* Cd2Sc3InO8 in R-3m, -3.6% biaxial strain in the (0001) plane: PBEsol ΔE vs. the undeformed cell 28.89 meV/atom, avg. in-plane stress (+ = tension) -10.10 GPa